Q: What does DFT (PBEsol) give for Hf2CN [R-3m]?
A: The 300 K lattice-scattering resistivity in the basal plane is 10.03 μΩ-cm, the phonon-limited electrical resistivity ρ$_{c}$ at 300 K is 10.41 μΩ-cm, the λ is 0.422 and the electronic mean free path ℓ at 300 K is 10.44 nm.

Task: estimate the DFT (PBEsol) result for Cu [Fm-3m] (-2.25% biaxial strain in the (001) plane, other dimensions held).
Answer: 300 K lattice-scattering resistivity in the basal plane 1.475 μΩ-cm, phonon-limited electrical resistivity ρ$_{c}$ at 300 K 1.470 μΩ-cm, λ 0.108 and electronic mean free path ℓ at 300 K 44.46 nm
Experimentally, unstrained Cu (Fm-3m) has a resistivity of 1.673 μΩ cm (293 K), a resistivity of 1.724 μΩ cm (293 K) and an electron–phonon coupling constant of 0.13 (tunnelling).

Task: estimate the DFT (r2SCAN) result for SrAlSi [P$\bar{6}$m2, #187].
Answer: 300 K lattice-scattering resistivity in the basal plane 43.20 μΩ-cm, phonon-limited electrical resistivity ρ$_{c}$ at 300 K 116.8 μΩ-cm, λ 0.805 and electronic mean free path ℓ at 300 K 3.840 nm

Task: estimate the DFT (PBEsol) result for rubidium superoxide [I4/mmm, #139] (remark: doubtful).
Answer: 300 K lattice-scattering resistivity in the basal plane 147.1 μΩ-cm, phonon-limited electrical resistivity ρ$_{c}$ at 300 K 36.12 μΩ-cm, λ 0.261 and electronic mean free path ℓ at 300 K 2.320 nm